transition-state theory on optB88-vdW//r2SCAN+rVV10 gives the reaction O-H* + MoO2Cl2 → O-MoO2Cl* + HCl at a full inhibitor layer of hexamethyldisilazane (bound by SiMe3(NHSiMe3) + H* → SiC3H9* + SiC3H11N; 2.8 per nm²) on amorphous SiO2 surface with an OH density of 4.1 nm⁻² (1.45 nm² cell, gas at 10 Pa) (remark: not checked against measurements; one patch of a glass that a learned potential made; the slab has a lower form; with estimated vibrations) an Arrhenius activation energy for reaction from the adsorbed state (400 °C) of 1.13 eV, a log10 of the forward rate constant from the adsorbed state (s⁻¹) at 400 °C of 3.0, a log10 of the back-reaction rate constant in s⁻¹ at 400 °C of 8.0 and a base-10 logarithm of the reactive sticking coefficient, 400 °C of -10.5.